Simulation summary

Within r2SCAN, MoNiPt6 in C2/m, no. 12 is found to have an energy of formation of -0.21 eV/atom.